| Formula | Symmetry | Case | Functional | Remark | Result |
|---|---|---|---|---|---|
| Y-Cu-Ga compound Y2CuGa | P4/mmm | lithium replacing gallium, 1 in 8 | BEEF-vdW | doubtful: it includes the strain energy of another functional's geometry | substitution energy 1.13 eV |
| CsCl-type YbZn | - | - | DFT (LDA) | - | DOS near EF (about ±0.4 eV) 0.525 states/eV per atom |
| lanthanum nickel bismuth antimonide LaNi2BiSb | P4/nmm | - | DFT-PBEsol | - | ΔEf -0.61 eV/atom |
| Rb-K-Mg-Bi compound RbKMg2Bi2 | P4mm | neutral potassium-on-rubidium antisite, 24-atom cell, from the pure elements | DFT (r2SCAN) | - | defect formation energy -0.02 eV |
| tantalum vanadium tin sulfide TaV2SnS8 | P2/m | gallium replacing vanadium (site 2 of 2), 1 in 4 | HSE06+D3(BJ) | - | DOS near EF (about ±0.4 eV) 0.206 states/eV per atom; spin polarisation of the electronic states near the Fermi level 62.55 %; net magnetic moment of the simulation cell (spin only) 4.007 μB; largest local magnetic moment (spin contribution) 1.788 μB |
| SrGe2As2 | - | neutral Ge vacancy in a sheet, 35-atom cell, from the pure elements | MACE-MPA-0 (machine-learned potential) | - | defect formation energy 0.19 eV |
| Cu | Fm-3m | - | PBEsol+SOC | - | DOS near EF (about ±0.4 eV) 0.295 states/eV per atom |
| Hf2Pd9Bi | P4/mmm | neutral Hf-on-Pd antisite (site 2 of 4), 24-atom cell | vdW-DF2 | - | DOS near EF (about ±0.4 eV) 0.633 states/eV per atom |
| YRh2B2C | - | (100) film, about 8 Å thick | hybrid DFT (HSE06) | - | calculated bandgap 0.00 eV |
| Hf4SbAs2P | P-6m2 | gallium replacing antimony, 1 in 4 | OFR2 | - | DOS near EF (about ±0.4 eV) 0.367 states/eV per atom |
| Mo-Pt-Pd compound MoPt3Pd3 | - | thin (0001)-oriented layer, about 9 Å thick (on the ordered crystal's own axes), with Ni for the outermost Pd | DFT (r2SCAN) | - | calculated bandgap 0.00 eV |
| RuNi6Zn | P4/mmm | neutral H interstitial, 32-atom cell, from the pure elements | DFT (LDA) | doubtful: it includes the strain energy of another functional's geometry | defect formation energy -0.66 eV |
| magnesium mercury sulfide MgHg2S3 | Imm2 | (010) surface, 6.1 Å film | DFT-PBEsol | - | surface formation energy 0.29 J m⁻² |
| Cu2NiZnTe4 | I-42m | Cr substituting for Cu, 1 in 8 | DFT (r2SCAN) | doubtful | mean distance between the dopant and its 4 nearest neighbours 2.643 Å |
| InGaS2Se | Cmc21 | 2D slab, 3 layers | r2SCAN+D3(BJ) | - | energy of cleavage 0.31 J m⁻² |
| cadmium hafnium fluoride CdHfF6 | - | thin (001)-oriented layer, about 8 Å thick, with H for the outermost F | optPBE-vdW | - | valence band maximum below the vacuum level 7.25 eV |
| Ca-Rh compound Ca8Rh | Fm-3m | (111) surface, 19.1 Å film | DFT (LDA) | doubtful | DOS near EF (about ±0.2 eV) 0.961 states/eV per atom |
| Sc3SnO | Pm-3m | H substituting for O, 1 in 8 | hybrid DFT (HSE06) | - | substitution energy 4.20 eV |
| Mg-Ni-Ga compound MgNi4Ga3 | R-3m | aluminum replacing gallium (8-fold site), 1 in 12 | optPBE-vdW | - | DOS near EF (about ±0.4 eV) 0.499 states/eV per atom |
| Au-Ag-Zn compound AuAg14Zn | Amm2 | neutral vacant silver site (site 5 of 7), 32-atom cell, from the pure elements | DFT-PBEsol | - | defect formation energy 0.93 eV |
| cadmium mercury zinc sulfide CdHg3ZnS5 | Cm | neutral vacant mercury site (site 3 of 3), 30-atom cell, from the pure elements | OFR2 | doubtful: it includes the strain energy of another functional's geometry | defect formation energy 2.51 eV |
| Nb-Pd-Cu compound NbPdCu4 | F-43m | neutral copper-on-niobium antisite, 24-atom cell, from the pure elements | OFR2 | doubtful: it includes the strain energy of another functional's geometry | defect formation energy 0.83 eV |
| AgBGeO4 | I-4 | neutral vacant boron site, 28-atom cell, from the pure elements | DFT-PBEsol | - | defect formation energy 7.07 eV |
| Ag2SbF8 | C2/m | (001) surface, 8.8 Å film | DFT (r2SCAN) | - | E_vac − E_CBM 7.19 eV |
| lead tin oxide Pb3SnO6 | R-3 | indium replacing lead (site 1 of 2), 16.7% In | DFT (LDA) | doubtful: the moment doesn't fit the electron count, so bands are partly filled on this k-mesh | calculated width of the largest electronic gap close to EF 0.826 eV; calculated highest occupied to lowest unoccupied eigenvalue gap 0.000 eV |
| strontium gold arsenide SrAuAs | P-6m2 | neutral arsenic-on-gold antisite, 24-atom cell, from the pure elements | hybrid DFT (HSE06) | doubtful: it includes the strain energy of another functional's geometry | defect formation energy 1.06 eV |
| indium gallium aluminum nitride InGa2Al2N5 | Imm2 | neutral gallium-on-aluminum antisite, 30-atom cell, from the pure elements | MACE-MPA-0 (machine-learned potential) | - | defect formation energy 1.89 eV |
| LiTlSSe | I212121 | zinc replacing lithium, 6.25% Zn | DFT (r2SCAN) | - | length of lattice vector a 5.785 Å; b-axis lattice constant 5.929 Å; c 11.91 Å; mean distance between the dopant and its 4 nearest neighbours 2.412 Å; volume change per atom 0.286 % |
| CaPt2GaSi | P4/nmm | (100) surface, 4.1 Å film | HSE12s | - | calculated bandgap 0.00 eV |
| barium titanium selenide Ba2TiSe4 | I4/mmm | - | DFT-PBEsol | - | DOS near EF (about ±0.2 eV) 0.108 states/eV per atom; G_VRH 24.88 GPa; Young's modulus (Voigt–Reuss–Hill average) 64.69 GPa; C11 100.5 GPa; C12 33.83 GPa; C13 29.44 GPa |
| Ga3AlSeTe5 | Cm | - | r2SCAN+rVV10 | - | calculated width of the largest electronic gap close to EF 0.806 eV; calculated highest occupied to lowest unoccupied eigenvalue gap 0.806 eV |
| B2 MnPd | Pm-3m | niobium replacing palladium, 1 in 16 | BEEF-vdW | doubtful: it includes the strain energy of another functional's geometry | substitution energy 1.70 eV |